Calculations on Ba₂Sr₆Ca in C2/m with MACE-MPA-0 (machine-learned potential) yield a V/N of 55 Å³/atom.